Calculated properties

1. In5P2Sb3 (Immm): LDA computed band gap 0.00 eV
2. Pd2AsTe, (11-20) thin film, about 8 Å thick: HSE06 computed band gap 0.00 eV
3. Ti6O (Cmmm), (010) surface, 12.2 Å film: WC computed band gap 0.00 eV
4. RhAsTe, (001) film, about 12 Å thick, with Sb for the outermost As: HSE06 computed band gap 0.63 eV
5. MgAl2GeN4 (I-42m): N12-SX computed band gap 4.78 eV
6. Sc6GeTe5 (C2/m, #12): HISS computed band gap 0.00 eV
7. Ge2ZnO2Cl2 (P-1): SCAN0 computed band gap 4.39 eV
8. pyrite-type RhO2, (110) slab, 5.1 Å film: HSE06 computed band gap 0.00 eV
9. 12H-CdI2 (P-3m1, #164), two-dimensional crystal, 1 layer: N12 computed band gap 2.49 eV [experiment: bulk CdI2 (phase not stated): band gap 3.48 eV]
10. HfTaS2Se2 (C2/m, #12), two-dimensional crystal, 2 layers: HISS computed band gap 0.00 eV
11. InAlSbAs (P3m1): GW (G0W0@r2SCAN) computed band gap 0.72 eV
12. Ba6PtAs2 (C2/m), (010) surface, 6.9 Å film: PBEsol computed band gap 0.00 eV
13. Ta3Co5 (Cmmm): HSE06 computed band gap 0.00 eV
14. V4Mo (R-3m, #166), (0001) slab, 8.7 Å film: LDA computed band gap 0.00 eV
15. CaPd2InGa, (100) thin film, about 9 Å thick (on the ordered crystal's own axes), with Sn for the outermost Ga: r2SCAN computed band gap 0.00 eV
16. VMo (Pm-3m, #221), (110) slab, 12.9 Å film: LDA computed band gap 0.00 eV